Computed values

## tetragonal VTe$_{4}$ (P4/mcc)
r2SCAN+rVV10 results
energy above the convex hull: 86 meV/atom
cohesive energy per atom: 3.23 eV atom⁻¹
density ρ: 6.35 g cm⁻³
formation energy per atom including spin-orbit coupling: -0.237 eV atom⁻¹

## (1 1 0) tetragonal MoSi surface (P4/nmm), outermost layer MoSi, subsurface MoSi
r2SCAN results
outward relaxation of surface Mo atoms relative to the slab center: -0.11 Å
outward relaxation of surface Si atoms relative to the slab center: 0.05 Å

## (1 0 1) orthorhombic Fe$_{5}$ZrP$_{3}$ surface (Pnma), outermost layer P, subsurface Fe and ZrP
r2SCAN results
work function Φ: 4.11 eV

## monoclinic Ta$_{2}$O$_{9}$Te$_{2}$ (P2$_{1}$/c), Tb$_{Te}$ defect, 4e Wyckoff site, (x, y, z) = (0.46, 0.06, 0.83)
r2SCAN with HSE06 band edges results
unpaired electron count excluding 4f shells at charge +3: 0.00
unpaired electron count excluding 4f shells at charge +2: 1
unpaired electron count excluding 4f shells at charge +1: 0.00
unpaired electron count excluding 4f shells at charge -1: 0.00